First-principles data

PBEsol predicts that In3GaSbAs3 (space group #25) (-1% biaxial strain in the (001) plane) has an energy relative to the unstrained structure of 1.410 meV per atom and an average in-plane stress (σ_xx + σ_yy)/2 (tensile > 0) of -0.784 GPa. PBE+D3(BJ) predicts that HfVS4 (space group P-3m1) (+2% biaxial strain in the (0001) plane, other dimensions held) has a DOS within ~0.4 eV of E_F of 0.422 states/eV per atom, a spin polarization P close to the Fermi level of 79.97 %, a maximum local spin moment of 1.157 μ_B and an average in-plane stress (σ_xx + σ_yy)/2 (tensile > 0) of 3.145 GPa. PBE+U gives CdMgF4 (space group #65) a volume of 13.7 Å3/atom. PET-OMat-S (machine-learned potential) gives Ga3BSb4 (space group #160) a volume of 27.0 Å3/atom.